Simulation summary

DFT (r2SCAN) gives La3Rh2Ga2 in Pbcm a plasma energy of 1.97 eV, an rms electron group velocity at EF of 2.73 ×10⁵ m/s, a product of electrical resistivity ρ and carrier mean free path λ of 38.4 ×10⁻¹⁶ Ω m², a lowest plasma frequency ωp of 1.46 eV, a largest intraband plasma frequency of 2.63 eV and a product of bulk resistivity and mean free path (ρ0λ) along the optimal axis of 23.7 ×10⁻¹⁶ Ω m².
DFT (r2SCAN) gives SrMg2Sn2 in P4/nmm a plasma energy of 3.36 eV, an rms electron group velocity at EF of 8.50 ×10⁵ m/s, a product of electrical resistivity ρ and carrier mean free path λ of 42.7 ×10⁻¹⁶ Ω m², a lowest plasma frequency ωp of 0.54 eV, a largest intraband plasma frequency of 4.10 eV and a product of bulk resistivity and mean free path (ρ0λ) along the optimal axis of 28.9 ×10⁻¹⁶ Ω m².
DFT (r2SCAN) gives Hf6RuTe2 in P-62m a plasma energy of 3.66 eV, an rms electron group velocity at EF of 4.67 ×10⁵ m/s, a product of electrical resistivity ρ and carrier mean free path λ of 17.7 ×10⁻¹⁶ Ω m², a lowest plasma frequency ωp of 1.97 eV, a largest intraband plasma frequency of 5.69 eV and a product of bulk resistivity and mean free path (ρ0λ) along the optimal axis of 7.51 ×10⁻¹⁶ Ω m².
DFT (r2SCAN) predicts that ScIrGe in P-62m has a plasma energy of 4.34 eV, an rms electron group velocity at EF of 6.48 ×10⁵ m/s, a product of electrical resistivity ρ and carrier mean free path λ of 18.0 ×10⁻¹⁶ Ω m², a lowest plasma frequency ωp of 1.84 eV, a largest intraband plasma frequency of 7.05 eV and a product of bulk resistivity and mean free path (ρ0λ) along the optimal axis of 7.19 ×10⁻¹⁶ Ω m².
r2SCAN+rVV10 gives Y2PCl2 in P-3m1 a plasma energy of 3.53 eV, an rms electron group velocity at EF of 6.88 ×10⁵ m/s, a product of electrical resistivity ρ and carrier mean free path λ of 27.6 ×10⁻¹⁶ Ω m², a lowest plasma frequency ωp of 0.54 eV, a largest intraband plasma frequency of 4.30 eV and a product of bulk resistivity and mean free path (ρ0λ) along the optimal axis of 18.5 ×10⁻¹⁶ Ω m².
DFT (r2SCAN) gives RhPt2B in Cm a plasma energy of 5.32 eV, an rms electron group velocity at EF of 4.87 ×10⁵ m/s, a product of electrical resistivity ρ and carrier mean free path λ of 8.98 ×10⁻¹⁶ Ω m², a lowest plasma frequency ωp of 4.25 eV, a largest intraband plasma frequency of 6.68 eV and a product of bulk resistivity and mean free path (ρ0λ) along the optimal axis of 5.44 ×10⁻¹⁶ Ω m².
DFT (r2SCAN) gives CaRuSb in P4/nmm a plasma energy of 2.89 eV, an rms electron group velocity at EF of 3.38 ×10⁵ m/s, a product of electrical resistivity ρ and carrier mean free path λ of 20.5 ×10⁻¹⁶ Ω m², a lowest plasma frequency ωp of 2.21 eV, a largest intraband plasma frequency of 3.18 eV and a product of bulk resistivity and mean free path (ρ0λ) along the optimal axis of 17.4 ×10⁻¹⁶ Ω m².
DFT (r2SCAN) gives Cu5Sn2S7 in Cc a plasma energy of 1.50 eV, an rms electron group velocity at EF of 2.09 ×10⁵ m/s, a product of electrical resistivity ρ and carrier mean free path λ of 49.3 ×10⁻¹⁶ Ω m², a lowest plasma frequency ωp of 1.40 eV, a largest intraband plasma frequency of 1.58 eV and a product of bulk resistivity and mean free path (ρ0λ) along the optimal axis of 46.9 ×10⁻¹⁶ Ω m².
DFT (r2SCAN) predicts that TaVNiPt in Pmmm has a plasma energy of 5.60 eV, an rms electron group velocity at EF of 5.03 ×10⁵ m/s, a product of electrical resistivity ρ and carrier mean free path λ of 8.40 ×10⁻¹⁶ Ω m², a lowest plasma frequency ωp of 5.53 eV, a largest intraband plasma frequency of 5.66 eV and a product of bulk resistivity and mean free path (ρ0λ) along the optimal axis of 8.11 ×10⁻¹⁶ Ω m².
DFT (r2SCAN) gives Sc3AgO in Pm-3m a plasma energy of 1.80 eV, an rms electron group velocity at EF of 1.70 ×10⁵ m/s and a product of electrical resistivity ρ and carrier mean free path λ of 29.9 ×10⁻¹⁶ Ω m².
r2SCAN+rVV10 gives InHfTe2 in P-3m1 a plasma energy of 3.84 eV, an rms electron group velocity at EF of 6.76 ×10⁵ m/s, a product of electrical resistivity ρ and carrier mean free path λ of 23.3 ×10⁻¹⁶ Ω m², a lowest plasma frequency ωp of 3.25 eV, a largest intraband plasma frequency of 4.10 eV and a product of bulk resistivity and mean free path (ρ0λ) along the optimal axis of 20.3 ×10⁻¹⁶ Ω m².
DFT (r2SCAN) predicts that HfZrZn in I4mm has a plasma energy of 4.08 eV, an rms electron group velocity at EF of 4.22 ×10⁵ m/s, a product of electrical resistivity ρ and carrier mean free path λ of 13.2 ×10⁻¹⁶ Ω m², a lowest plasma frequency ωp of 3.05 eV, a largest intraband plasma frequency of 4.51 eV and a product of bulk resistivity and mean free path (ρ0λ) along the optimal axis of 11.0 ×10⁻¹⁶ Ω m².